Calculated properties

- Br1 F1 Ga1 La4 Ni2 Si3 in R3m, no. 160: a learned potential, on a structure that the potential relaxed and DFT didn't equilibrium volume V_0 from ML force field relaxation only (no DFT relaxation) 22.00 Å³ per atom, MLFF formation energy E_form of the MLFF-optimised structure without DFT re-optimisation -1.309 eV per atom, MLIP energy above competing phases (MLIP-relaxed structure, no DFT relaxation) 58 meV per atom
- Hg1 Li1 Sb1 Te4 in I-4, no. 82: a learned potential, on a structure that the potential relaxed and DFT didn't equilibrium volume V_0 from ML force field relaxation only (no DFT relaxation) 32.09 Å³ per atom, MLFF formation energy E_form of the MLFF-optimised structure without DFT re-optimisation -0.249 eV per atom, MLIP energy above competing phases (MLIP-relaxed structure, no DFT relaxation) 113 meV per atom
- C9 Y4 in I-43d, no. 220: a learned potential, on a structure that the potential relaxed and DFT didn't equilibrium volume V_0 from ML force field relaxation only (no DFT relaxation) 13.14 Å³ per atom, MLFF formation energy E_form of the MLFF-optimised structure without DFT re-optimisation -0.173 eV per atom, MLIP energy above competing phases (MLIP-relaxed structure, no DFT relaxation) 206 meV per atom
- Ni2ZnSi in P4/mmm: a learned potential, on a structure that the potential relaxed and DFT didn't equilibrium volume V_0 from ML force field relaxation only (no DFT relaxation) 11.24 Å³ per atom, MLFF formation energy E_form of the MLFF-optimised structure without DFT re-optimisation -0.370 eV per atom, MLIP energy above competing phases (MLIP-relaxed structure, no DFT relaxation) 77 meV per atom